Computed values

HfV<sub>2</sub>WO<sub>10</sub> in P4, No. 75 by r2SCAN (remark: doubtful: the cell's symmetry or starting geometry may have kept it from a lower structure) => unit cell dimension a 6.856 Å, mass per unit volume 5.519 g cm⁻³
tetragonal BaTiO3 in P4mm by PBEsol => unit cell dimension a 3.957 Å, unit-cell edge length c 4.051 Å, mass per unit volume 6.103 g cm⁻³, average nearest-neighbor distance 2.084 Å; vs experimental value: a = 4, c = 4.03 Å (tetragonal perovskite (E2_1)), density 6.02 g/cm³ (300 K)
VFe<sub>2</sub>Pt<sub>2</sub> in C2/m, No. 12 by PBEsol (remark: doubtful) => unit cell dimension a 8.328 Å, unit-cell edge length b 3.728 Å, unit-cell edge length c 5.931 Å, mass per unit volume 13.97 g cm⁻³, average nearest-neighbor distance 2.610 Å, conventional unit cell angle β 134.5 °
Fe<sub>10</sub>Si in C2/m, No. 12, no spin by PBEsol => unit cell dimension a 11.17 Å, unit-cell edge length b 3.860 Å, unit-cell edge length c 6.368 Å
GeClF<sub>3</sub> in Cmc2<sub>1</sub>, No. 36, at 4 GPa by HSE06+D3 => unit cell dimension a 6.886 Å, unit-cell edge length b 9.869 Å, unit-cell edge length c 4.603 Å, mass per unit volume 3.505 g cm⁻³, average nearest-neighbor distance 1.766 Å, average of the 3 shortest interatomic distances from the Ge site 1.698 Å
HfTi3O8 in Cm, +1% biaxial strain in the (100) plane by r2SCAN => unit cell dimension a 10.43 Å, unit-cell edge length b 3.884 Å, unit-cell edge length c 7.733 Å, mass per unit volume 5.130 g cm⁻³, average nearest-neighbor distance 1.946 Å, smallest first-neighbour distance of hafnium 2.004 Å
FeCo<sub>2</sub>Ni<sub>2</sub>Pt in Cm, No. 8 by r2SCAN => unit cell dimension a 10.82 Å, unit-cell edge length b 3.621 Å, unit-cell edge length c 7.197 Å, mass per unit volume 11.45 g cm⁻³, average nearest-neighbor distance 2.496 Å, conventional unit cell angle β 90.00 °
In<sub>3</sub>Ga<sub>4</sub>PAs<sub>6</sub> in Cm, No. 8 by r2SCAN => unit cell dimension a 17.98 Å, unit-cell edge length b 4.113 Å, unit-cell edge length c 10.08 Å, mass per unit volume 5.308 g cm⁻³, average nearest-neighbor distance 2.469 Å, conventional unit cell angle β 112.1 °
MgHg<sub>5</sub>S<sub>2</sub>Te<sub>4</sub> in P3m1, No. 156, -1.2% biaxial strain in the (0001) plane by r2SCAN => unit cell dimension a 4.438 Å, unit-cell edge length c 22.18 Å, mass per unit volume 7.031 g cm⁻³, average nearest-neighbor distance 2.702 Å, smallest first-neighbour distance of tellurium 2.751 Å, d<sub>max</sub> from Te to its first coordination shell 2.853 Å
CdGa4P4Se in Cm by HSE06 => unit cell dimension a 6.781 Å, unit-cell edge length b 3.914 Å, unit-cell edge length c 16.57 Å, mass per unit volume 4.530 g cm⁻³, average nearest-neighbor distance 2.397 Å, conventional unit cell angle β 97.85 °
CsNa<sub>2</sub>TaSe<sub>3</sub>O in Cm, No. 8 by HSE06 => unit cell dimension a 9.405 Å, unit-cell edge length b 10.40 Å, unit-cell edge length c 6.122 Å, mass per unit volume 4.255 g cm⁻³, average nearest-neighbor distance 2.365 Å, conventional unit cell angle β 127.0 °
KAg<sub>2</sub>MnO<sub>3</sub> in Pnma, No. 62 by PBE+U => unit cell dimension a 6.733 Å, unit-cell edge length b 6.520 Å, unit-cell edge length c 10.13 Å
ordered Ag<sub>2</sub>SiTe<sub>0.5</sub>Se<sub>2.5</sub> in Cm, No. 8 by r2SCAN => unit cell dimension a 7.478 Å, unit-cell edge length b 12.22 Å, unit-cell edge length c 7.474 Å, mass per unit volume 5.439 g cm⁻³, average nearest-neighbor distance 2.416 Å, conventional unit cell angle β 115.4 °
Pd<sub>6</sub>NiBi in P4/mmm, No. 123 by PBEsol => unit cell dimension a 3.973 Å, unit-cell edge length c 7.710 Å, mass per unit volume 12.36 g cm⁻³, average nearest-neighbor distance 2.708 Å
ordered Sn<sub>0.5</sub>Ge<sub>0.5</sub>Se<sub>0.5</sub>Te<sub>0.5</sub> in R3m, No. 160, +2% uniaxial strain along [0001] by r²SCAN+rVV10 => unit cell dimension a 4.171 Å, unit-cell edge length c 43.95 Å, mass per unit volume 5.986 g cm⁻³, average nearest-neighbor distance 2.829 Å, smallest first-neighbour distance of tellurium 2.826 Å, d<sub>max</sub> from Te to its first coordination shell 3.371 Å
ordered In<sub>0.5</sub>Ga<sub>0.5</sub>P<sub>0.5</sub>As<sub>0.25</sub>Sb<sub>0.25</sub> in C2, No. 5 by r2SCAN => unit cell dimension a 8.300 Å, unit-cell edge length b 11.82 Å, unit-cell edge length c 5.879 Å, mass per unit volume 5.094 g cm⁻³, average nearest-neighbor distance 2.478 Å, conventional unit cell angle β 134.8 °
C<sub>18</sub>H<sub>12</sub>Br<sub>4</sub> in P-1, No. 2, at 8 GPa by r²SCAN+D3(BJ) => unit cell dimension a 6.149 Å, unit-cell edge length b 6.730 Å, unit-cell edge length c 8.449 Å, mass per unit volume 2.844 g cm⁻³, average nearest-neighbor distance 1.225 Å, smallest first-neighbour distance of carbon 1.073 Å
Hf<sub>2</sub>Ni<sub>3</sub>CuAl<sub>2</sub> in P3m1, No. 156, at 6 GPa by r2SCAN => unit cell dimension a 4.037 Å, unit-cell edge length c 7.862 Å, mass per unit volume 9.737 g cm⁻³, average nearest-neighbor distance 2.463 Å, smallest first-neighbour distance of aluminum 2.389 Å, d<sub>max</sub> from Al to its first coordination shell 2.457 Å
FeTi<sub>2</sub>Ga<sub>2</sub> in P4/mbm, No. 127, -1.5% biaxial strain in the (001) plane by PBEsol => unit cell dimension a 6.258 Å, unit-cell edge length c 3.664 Å, mass per unit volume 6.736 g cm⁻³, average nearest-neighbor distance 2.458 Å, smallest first-neighbour distance of gallium 2.427 Å, d<sub>max</sub> from Ga to its first coordination shell 2.662 Å
ordered PbSe<sub>0.5</sub>Te<sub>0.5</sub> in P4/mmm, No. 123 by HSE06 => unit cell dimension a 4.493 Å, unit-cell edge length c 6.357 Å, mass per unit volume 8.035 g cm⁻³, average nearest-neighbor distance 3.177 Å
europium(III) oxybromide in P4/nmm, No. 129, +2.4% uniaxial strain along [001] by rev-vdW-DF2 => unit cell dimension a 3.920 Å, unit-cell edge length c 8.032 Å, mass per unit volume 6.670 g cm⁻³, average nearest-neighbor distance 2.595 Å, smallest first-neighbour distance of europium 2.298 Å, d<sub>max</sub> from Eu to its first coordination shell 2.298 Å; vs experimental value: unstrained EuOBr (P4/nmm): density 6.67 g/cm³; unstrained EuOBr (PbFCl type, P4/nmm): a = 3.908 Å
Ba2CuO2F in R-3m by HSE06 => unit cell dimension a 4.180 Å, unit-cell edge length c 25.98 Å, mass per unit volume 4.931 g cm⁻³, average nearest-neighbor distance 2.243 Å
RuZn<sub>4</sub>Cd<sub>2</sub> in I4/mmm, No. 139 by r2SCAN => unit cell dimension a 5.489 Å, unit-cell edge length c 7.828 Å, mass per unit volume 8.272 g cm⁻³, average nearest-neighbor distance 2.744 Å
AgCuHgGeSe4 in Ama2 by r2SCAN => unit cell dimension a 8.646 Å, unit-cell edge length b 8.260 Å, unit-cell edge length c 11.27 Å, mass per unit volume 6.278 g cm⁻³, average nearest-neighbor distance 2.444 Å, smallest first-neighbour distance of mercury 2.572 Å